compound & symmetry & system & functional & result \\
\hline
double perovskite lanthanum magnesium titanate & - & gap: HSE06, wavelength: 589, thickness: 500 & r²SCAN+U with independent particles and HSE06's gap & spread in the absorption edge across light polarizations 0.15 eV; linear absorption coefficient at a wavelength of 589 nm 0.00 per μm; theoretical maximum solar cell efficiency for a film 500 nm thick 0.0 %; ε_∞ (IPA) 4.45; Abbe number 32.8 \\
cubic Gd3AlO & Pm-3m, #221 & (2 2 1) surface plane & r2SCAN & surface energy γ 1.2 J/m² \\
tetragonal CaZrN2 & I41/amd, #141 & - & r2SCAN & volume per atom 13 Å^3/atom \\
cubic yttrium dodecaboride & Fm-3m, #225 & (2 1 0) surface plane & r²SCAN+rVV10 & surface energy γ 3.3 J/m² \\